Simulation summary

When an O atom (neighbours Ga at 1.80 Å (which has 6 O), Ga at 1.82 Å (4 O)) in amorphous oxide of In and Ga in the atomic ratio 1:5 (defect-free, melt-quenched sample 5, broadened by 1 eV, energy scale aligned to the experimental peak of ZnO) is calculated with r2SCAN with a full core hole (remark: such values missed their lab check; a learned potential made the glass), the onset of the O K-edge absorption (where the cross-section reaches 0.25 Mb) is 531.91 eV, the centroid of the O K-edge absorption (over 528 to 548 eV) is 538.61 eV, the peak energy of the O K-edge absorption (1st of 3 peaks) is 533.8 eV, the peak energy of the O K-edge absorption (2nd of 3 peaks) is 537.8 eV and the peak energy of the O K-edge absorption (3rd of 3 peaks) is 541.6 eV.
When an O atom (neighbours Ga at 1.87 Å (which has 4 O), Ga at 1.88 Å (5 O), In at 2.22 Å (6 O), Zn at 2.37 Å (4 O)) in InGaZnO₄ (amorphous, low density, 5.24 g/cm³) (defect-free, melt-quenched sample 6, broadened by 1 eV, energy scale aligned to the experimental peak of ZnO) is calculated with LAK with a full core hole on r2SCAN geometries (remark: such values missed their lab check; a learned potential made the glass), the onset of the O K-edge absorption (where the cross-section reaches 0.25 Mb) is 532.45 eV, the centroid of the O K-edge absorption (over 528 to 548 eV) is 538.42 eV, the peak energy of the O K-edge absorption (1st of 2 peaks) is 534.2 eV and the peak energy of the O K-edge absorption (2nd of 2 peaks) is 537.9 eV.
When an O atom (neighbours Ga at 1.94 Å (which has 5 O), Zn at 2.04 Å (4 O), Zn at 2.13 Å (4 O), In at 2.16 Å (4 O); 2.65 Å from the defect) at an O vacancy (charge 0; the missing O was bonded to 3 In and 1 Zn; nearest metals In at 1.8 Å, In at 2.0 Å, Zn at 2.1 Å, In at 2.6 Å and Ga at 3.3 Å) in In-Ga-Zn oxide (amorphous, 2:1:1 metal atomic ratio) (convolved with a 1 eV broadening function, energies calibrated on the observed peak of ZnO) is calculated with LAK with a full core hole on r2SCAN geometries (remark: such values missed their lab check; a learned potential made the glass), the onset of the O K-edge absorption (where the cross-section reaches 0.25 Mb) is 531.45 eV, the centroid of the O K-edge absorption (over 528 to 548 eV) is 538.64 eV, the peak energy of the O K-edge absorption (1st of 4 peaks) is 534.2 eV, the peak energy of the O K-edge absorption (2nd of 4 peaks) is 537.3 eV, the peak energy of the O K-edge absorption (3rd of 4 peaks) is 541.9 eV and the peak energy of the O K-edge absorption (4th of 4 peaks) is 544.7 eV.
When an O atom (of a hydroxyl; neighbours In at 2.18 Å (which has 6 O), In at 2.19 Å (5 O), In at 2.32 Å (6 O); H at 0.983 Å; 0.98 Å from the defect) at interstitial H (charge +1; as a hydroxyl; nearest metals Zn at 2.3 Å, In at 2.4 Å, In at 2.4 Å, In at 2.6 Å and In at 3.7 Å) in amorphous oxide of In and Zn in the atomic ratio 5:1 (convolved with a 1 eV broadening function, energies calibrated on the observed peak of ZnO) is calculated with r2SCAN with a full core hole (remark: such values missed their lab check; a learned potential made the glass), the onset of the O K-edge absorption (where the cross-section reaches 0.25 Mb) is 533.14 eV, the centroid of the O K-edge absorption (over 528 to 548 eV) is 539.45 eV, the peak energy of the O K-edge absorption (1st of 2 peaks) is 535.8 eV and the peak energy of the O K-edge absorption (2nd of 2 peaks) is 540.4 eV.